- LaBiO<sub>2</sub>I<sub>2</sub> [No. 99], (113) facet: r2SCAN+D4 surface formation energy 0.5 J/m²